Calculated properties

Crystal, Case, Theory, Remark, "Pd 3d5/2 binding energy (referenced to the Fermi level, calibrated to one measured line) [eV]", Pd 3d5/2 core-level shift with respect to the substrate line [eV]
bare Pd(111), "surface Pd atom (bonded to 9 Pd, and to C and Mo of the adsorbate; level with the adsorbate-free surface's top heavy atom; one of 2 alike) beside reacted Mo(CO)6 (split into C5MoO5 (on Pd) and CO (on Pd)), coverage 0.95 per nm²", RPBE ΔSCF on r2SCAN+rVV10 geometries, "its lab check passed, but had no case like this; other products may be lower", 335.57, 0.48